Within r2SCAN, Ag2Ba3O5Te2Y2 (space group Cmc21) (remark: without LO-TO splitting) is found to have a highest-frequency Γ mode without LO–TO splitting of 670 1/cm.
Within r2SCAN, BaPdSe4Sn (space group I4/mcm) (remark: the magnetic order is undecided) is found to have a largest atom-resolved magnetic moment of 0.70 μ_B, a saturation magnetisation μ_0M_s of 0.09 T, an unsigned degree of spin polarisation at E_F of 34 % and an energetic preference for ferromagnetism over the lowest-lying alternative ordering of 0.9 meV per magnetic atom.
BeI4Zn (space group Pnma) was studied in r2SCAN+rVV10, where its shear modulus μ equals 7 GPa and its Young's modulus of elasticity equals 17 GPa.
Within r2SCAN, the (001) face of Hf15Mg16N32Pb (space group P-4m2) (remark: may be polar) is found to have a specific surface energy of 1.27 J/m².
TlV4Se5S3 (space group Cm) was studied in r2SCAN (remark: the magnetic order is undecided), where its total magnetic moment per atom equals 0.39 Bohr magnetons per atom.
Within r2SCAN+rVV10, Li2MgGeSe4 (space group I-42m) is found to have a heat of formation of -1.03 eV atom⁻¹.
Within r2SCAN, AsCsGeRh4Si (space group P4/nmm) is found to have a volume per atom of 20.6 Å³/atom.
Within r2SCAN, Al3Pt (space group Pnma) is found to have a total magnetic moment per atom of 0.00 Bohr magnetons per atom.
Within r2SCAN, Ta5CuAu3 (space group I4mm) is found to have a heat of formation of -0.09 eV atom⁻¹.
K3PtO4 (space group P4/mmm) was studied in r2SCAN, where its volumetric mass density equals 4.43 g cm⁻³, its decomposition energy (negative if stable) equals 53 meV/atom and its cohesive energy equals 3.63 eV atom⁻¹.
Within r2SCAN, Ru2Si2Zr (space group Pbca) (spin-restricted) is found to have a heat of formation of -0.84 eV atom⁻¹.
Within r2SCAN, B12MgSi2 (space group Pbcm) is found to have a heat of formation of -0.08 eV atom⁻¹.
N27TaV26 (space group P-6m2) was studied in r2SCAN, where its total magnetic moment per atom equals 0.00 Bohr magnetons per atom.
Ga3LaNi (space group Pmma) (spin-restricted) was studied in r2SCAN, where its volumetric mass density equals 7.06 g cm⁻³, its cohesive energy equals 3.97 eV atom⁻¹ and its D(E_F) equals 0.565 per eV per atom.
Within r2SCAN, the (001) face of BNiTb (space group P4/nmm) is found to have a specific surface energy of 0.77 J/m².
Within r2SCAN, Ag3O4Si (space group P4/nmm) is found to have a volume per atom of 13.5 Å³/atom.
Within r2SCAN, Al2O5Sr2 (space group Ima2) is found to have a bulk elastic modulus of 140 GPa.
Within r2SCAN+rVV10, GeI3In (space group Pnma) is found to have a heat of formation of -0.39 eV atom⁻¹.
Na2SiTe4Zn (space group I-4) was studied in r2SCAN+rVV10, where its heat of formation equals -0.59 eV atom⁻¹.
Within r2SCAN, Ac2CN2O2 (space group Cmce) is found to have a heat of formation of -2.30 eV atom⁻¹.
Within r2SCAN, ZrFe2Si2 (space group I4/mmm) is found to have a total magnetic moment per atom of 0.00 Bohr magnetons per atom.
Within r2SCAN, Hf13N12Te12 (space group P2/m) is found to have a volume per atom of 19.9 Å³/atom.
Within HSE06, KTlGaAlSe4 (space group P-42c) is found to have a heat of formation of -0.96 eV atom⁻¹.
Within r2SCAN+U, F6Ni4O (space group P-1) is found to have a heat of formation of -2.04 eV atom⁻¹.
Within r2SCAN+U, HfMnO3 (space group R3c) is found to have a largest atom-resolved magnetic moment of 4.17 μ_B, a saturation magnetisation μ_0M_s of 0.00 T and an energetic preference for ferromagnetism over the lowest-lying alternative ordering of -24 meV per magnetic atom.
Within HSE06, NbO5Ta (space group P21/m) is found to have a calculated lowest direct bandgap of 4.38 eV and a calculated band gap including spin-orbit coupling of 3.66 eV.
AsBCaO5 (space group C2/c) was studied in r2SCAN, where its heat of formation equals -2.22 eV atom⁻¹.
Within r2SCAN, Ir3SnTe5 (space group P2/m) is found to have a total magnetic moment per atom of 0.00 Bohr magnetons per atom.
FGaO (space group Pmmn) was studied in HSE06, where its calculated lowest direct bandgap equals 5.01 eV and its calculated band gap including spin-orbit coupling equals 5.01 eV.
AsO5Ta (space group Cc) was studied in r2SCAN+D4, where its volumetric mass density equals 5.97 g cm⁻³.
Co24OsPt23 (space group Cmmm) was studied in r2SCAN, where its total magnetic moment per atom equals 1.24 Bohr magnetons per atom.
Within HSE06, Al4B4O14SnSr (space group P-1) is found to have a calculated bandgap of 5.47 eV.